We ran r2SCAN on the (201) surface of monoclinic BaBiO3 (C2/m) and found that its surface energy γ is 0.62 J/m^2.